Pt2Nb (Immm, #71)
functional: GGA-PBEsol
shear sound speed (polycrystalline): 2.685 km/s
Debye temperature from elastic wave velocities: 358.2 K

Sc2MnRu2Sn (P-3m1)
functional: GGA-PBEsol
shear sound speed (polycrystalline): 2.991 km/s
Debye temperature from elastic wave velocities: 393.6 K

Ca4Na4As3P (P-43m, #215)
functional: GGA-PBEsol
shear sound speed (polycrystalline): 2.940 km/s
Debye temperature from elastic wave velocities: 325.2 K

Bi3Au2CuCa6 (Immm, #71)
functional: PET-OMat-S (machine-learned potential)
shear sound speed (polycrystalline): 1.783 km/s
Debye temperature from elastic wave velocities: 195.3 K

GaAl3SrBaO8 (P3, #143)
functional: GGA-PBEsol
shear sound speed (polycrystalline): 3.282 km/s
Debye temperature from elastic wave velocities: 455.8 K

Cu6Zn2MgBa3 (C2/m, #12)
functional: PET-OMAD-S (machine-learned potential)
shear sound speed (polycrystalline): 1.633 km/s
Debye temperature from elastic wave velocities: 193.5 K

MgLi2BrCl3 (Amm2, #38)
functional: GGA-PBEsol
shear sound speed (polycrystalline): 2.408 km/s
Debye temperature from elastic wave velocities: 293.3 K

CdNi6Ti (P4/mmm, #123)
functional: GGA-PBEsol
shear sound speed (polycrystalline): 3.039 km/s
Debye temperature from elastic wave velocities: 444.6 K

Ca2TaN3 (C2/c)
functional: HSEsol
shear sound speed (polycrystalline): 3.252 km/s
Debye temperature from elastic wave velocities: 439.2 K

Ge7Sn3 (Imm2)
functional: GGA-PBEsol
shear sound speed (polycrystalline): 2.480 km/s
Debye temperature from elastic wave velocities: 275.8 K

Al2In2NSb3 (Pmm2, #25)
functional: GGA-PBEsol
shear sound speed (polycrystalline): 1.890 km/s
Debye temperature from elastic wave velocities: 215.3 K

SbB3O6 (C2, #5)
functional: r²SCAN
shear sound speed (polycrystalline): 3.281 km/s
Debye temperature from elastic wave velocities: 486.0 K

AuAg2Pd3O6 (P2/m, #10)
functional: MACE-MPA-0 (machine-learned potential)
shear sound speed (polycrystalline): 1.933 km/s
Debye temperature from elastic wave velocities: 269.7 K

InGa4P2As3 (R3m)
functional: GGA-PBEsol
shear sound speed (polycrystalline): 2.894 km/s
Debye temperature from elastic wave velocities: 338.1 K

AgCuB2S4 (I-4, #82)
functional: r²SCAN
shear sound speed (polycrystalline): 3.181 km/s
Debye temperature from elastic wave velocities: 428.9 K

AlGaCuHf (Pmmm, #47)
functional: HSE06
shear sound speed (polycrystalline): 2.936 km/s
Debye temperature from elastic wave velocities: 384.6 K

AuAgSe2 (C2/m, #12)
functional: GGA-PBEsol
shear sound speed (polycrystalline): 1.165 km/s
Debye temperature from elastic wave velocities: 140.1 K

CuCo2Ti3 (P-3m1, #164)
functional: GGA-PBEsol
shear sound speed (polycrystalline): 2.634 km/s
Debye temperature from elastic wave velocities: 375.5 K

Ta2AlScO8 (P2/m, #10)
functional: GGA-PBEsol
shear sound speed (polycrystalline): 3.909 km/s
Debye temperature from elastic wave velocities: 582.7 K

Cd2MgSeTe2 (Cm, #8)
functional: GGA-PBEsol
shear sound speed (polycrystalline): 1.635 km/s
Debye temperature from elastic wave velocities: 173.1 K

Cs2Li2Cd2TeSe3 (C2)
functional: PET-OMat-S (machine-learned potential)
shear sound speed (polycrystalline): 1.502 km/s
Debye temperature from elastic wave velocities: 158.2 K

Ca2MgS3 (Immm, #71)
functional: GGA-PBEsol
shear sound speed (polycrystalline): 3.999 km/s
Debye temperature from elastic wave velocities: 479.9 K

CuAu2Ni (Pmmm, #47)
functional: HSE06
shear sound speed (polycrystalline): 1.724 km/s
Debye temperature from elastic wave velocities: 238.1 K

Al2Ga2N3P (Cmm2, #35)
functional: GGA-PBEsol
shear sound speed (polycrystalline): 4.400 km/s
Debye temperature from elastic wave velocities: 620.6 K

In3ZnAsTe4 (P1, #1)
functional: HSE06
shear sound speed (polycrystalline): 1.817 km/s
Debye temperature from elastic wave velocities: 186.9 K

Ru2CaSrP2 (Imma, #74)
functional: GGA-PBEsol
shear sound speed (polycrystalline): 2.698 km/s
Debye temperature from elastic wave velocities: 315.9 K

InGa4Sb3Te3 (Pmm2)
functional: PET-OMat-S (machine-learned potential)
shear sound speed (polycrystalline): 1.707 km/s
Debye temperature from elastic wave velocities: 175.6 K

CaCsBr2Cl (Cmmm, #65)
functional: GGA-PBEsol
shear sound speed (polycrystalline): 1.792 km/s
Debye temperature from elastic wave velocities: 183.8 K

Ag3In2GaO6 (C2/m)
functional: GGA-PBEsol
shear sound speed (polycrystalline): 2.258 km/s
Debye temperature from elastic wave velocities: 317.1 K

Al3Ga2InP6 (P3m1, #156)
functional: GGA-PBEsol
shear sound speed (polycrystalline): 3.563 km/s
Debye temperature from elastic wave velocities: 427.4 K

Al4Ga2PNAs4 (Cm, #8)
functional: GGA-PBEsol
shear sound speed (polycrystalline): 3.332 km/s
Debye temperature from elastic wave velocities: 407.3 K

Mg2Cd2Zn2Te5Se (Pm)
functional: PET-OMat-S (machine-learned potential)
shear sound speed (polycrystalline): 1.760 km/s
Debye temperature from elastic wave velocities: 184.7 K